Computed values

Formula & Space group & Case & Functional & Theoretical widest gap in the density of states around E$_F$ [eV] & Theoretical ε(lowest unoccupied) − ε(highest occupied) [eV] \\
\hline
In$_3$Ga$_4$PAs$_6$ & R3m & point defect Ga$_{\mathrm{In}}^{0}$ (site 1 of 3), 42-atom cell & PBE0 & 1.217 & 1.217 \\
Ag$_2$VAsO$_6$ & P-1 & point defect P$_{\mathrm{As}}$, 1 in 4 & HSE & 2.961 & 2.961 \\